Compound & Symmetry & System & Method & Remark & Result & measured \\
\hline
(1 0 0) Y$_3$PSb$_2$ surface & I4/mmm, no. 139 & 10.5 Å film & LDA & doubtful & N(E) within ~0.2 eV of E$_F$ 0.338 states/eV per atom & - \\
HfCrAlC (hafnium chromium aluminum carbide) & P$\bar{6}$m2, no. 187 & Zn atom occupying an Al lattice site (ZnAl) (next to 6 Al and 6 Cr), 1 in 8 & HSE06 & - & N(E) within ~0.4 eV of E$_F$ 0.260 states/eV per atom; degree of spin polarisation around E$_F$ -12.74 %; net μ$_{spin}$ per cell 15.88 Bohr magnetons; maximum local spin moment 2.287 Bohr magnetons & - \\
ordered Mg$_{0.4}$Cd$_{0.6}$Se$_{0.6}$Te$_{0.4}$ & Cm, no. 8 & neutral Cd antisite on the Te site (CdTe) (next to 1 Cd and 3 Mg), 30-atom cell & r²SCAN+D3(BJ) & doubtful: the moment doesn't fit the electron count, so bands are partly filled on this k-mesh & net μ$_{spin}$ per cell 1.556 Bohr magnetons; maximum local spin moment 0.134 Bohr magnetons & - \\
α-SrTa$_2$O$_6$ & - & In atom occupying a Sr lattice site (InSr), 1 in 4 & HSE06 & - & calculated largest energy gap near the Fermi level 2.418 eV; calculated ε(lowest unoccupied) − ε(highest occupied) 0.792 eV & undoped SrTa2O6 (orthorhombic, Pnma): band gap = 4.4 eV \\
Nb4GaC2P & P-6m2 & (11-20) surface, 4.8 Å film & PET-OMAD-S (machine-learned potential) & - & γ$_{surf}$ 2.5 J/m^2 & - \\
(10$\bar{1}$1) intermetallic Mg$_4$Au$_2$In surface & R$\bar{3}$m, no. 166 & 7.9 Å film & HSE06 & doubtful & N(E) within ~0.2 eV of E$_F$ 0.293 states/eV per atom & - \\
(1 0 1) intermetallic Pd$_2$Au$_2$Al surface & I4/mmm, no. 139 & 8.6 Å film & r²SCAN+SOC & - & N(E) within ~0.2 eV of E$_F$ 0.333 states/eV per atom & - \\
Ba$_3$Ti$_3$PO$_8$ & P1, no. 1 & middle pair & CHGNet 0.3.0 (machine-learned potential) & - & E(pair) − E(isolated defects) -3.042 eV & - \\